First-principles data

ωB97X-D3(BJ) run on gaseous ZrBr⁺, triplet, cation of: zirconium monobromide finished: Zr–Br interatomic distance = 2.374 Å
PBE0-D3(BJ) run on gaseous ZrBr4 finished: Zr-Br bond distance, center to ligand = 2.463 Å, IAO atomic charge at the Zr center = 1.09 e, central-atom Zr charge from Bader charge analysis = 2.21 e